Computed values

Compound  Symmetry  Theory  Result
H3Y  #165  r2SCAN meta-GGA  NN H–H separation 2.13 Å; Y–H nearest-neighbor distance 2.14 Å
PrPdP  P63/mmc  r2SCAN meta-GGA  Pd–P nearest-neighbor distance 2.44 Å; Pr–Pd nearest-neighbor distance 3.15 Å
BaB2O4  R-3c  r2SCAN meta-GGA  B–O nearest-neighbor distance 1.32 Å; Ba–O nearest-neighbor distance 2.68 Å
CDyRu2Si  #63  r2SCAN meta-GGA  Ru–C nearest-neighbor distance 1.86 Å; Ru–Si nearest-neighbor distance 2.45 Å; Dy–C nearest-neighbor distance 2.65 Å
Cd4NaP3  #166  r2SCAN meta-GGA  Cd–P nearest-neighbor distance 2.55 Å; Na–P nearest-neighbor distance 3.12 Å
LaO3Yb  #62  r2SCAN meta-GGA  Yb–O nearest-neighbor distance 2.20 Å; La–O nearest-neighbor distance 2.38 Å
AsSSi  #2  r²SCAN+rVV10  Si–S nearest-neighbor distance 2.16 Å; Si–As nearest-neighbor distance 2.39 Å
CaO4Y2  #63  r2SCAN meta-GGA  Y–O nearest-neighbor distance 2.20 Å; Ca–O nearest-neighbor distance 2.29 Å
tetragonal F2Sn  -  r2SCAN meta-GGA  Sn–F nearest-neighbor distance 2.08 Å
GdAl22O34  P-1  r2SCAN meta-GGA  Al–O nearest-neighbor distance 1.72 Å; Gd–O nearest-neighbor distance 2.38 Å
Sr4NiRe2O12  R-3m  r²SCAN+U  Re–O nearest-neighbor distance 1.82 Å; Ni–O nearest-neighbor distance 2.03 Å; Sr–O nearest-neighbor distance 2.66 Å
CrGe2La6S14  #1  r2SCAN meta-GGA  Ge–S nearest-neighbor distance 2.18 Å; Cr–S nearest-neighbor distance 2.49 Å; La–S nearest-neighbor distance 2.84 Å
ordered PbZr0.6Ti0.4O3  #35  r2SCAN meta-GGA  Ti–O nearest-neighbor distance 1.75 Å; Zr–O nearest-neighbor distance 1.97 Å; Pb–O nearest-neighbor distance 2.47 Å
Ag3NbS4  #215  r²SCAN+rVV10  Nb–S nearest-neighbor distance 2.34 Å; Ag–S nearest-neighbor distance 2.52 Å
Cs2I6LiSc  #164  r²SCAN+rVV10  Sc–I nearest-neighbor distance 2.88 Å; Li–I nearest-neighbor distance 2.94 Å; Cs–I nearest-neighbor distance 4.08 Å
AuIn3O6  P-1  r2SCAN meta-GGA  Au–O nearest-neighbor distance 2.00 Å; In–O nearest-neighbor distance 2.14 Å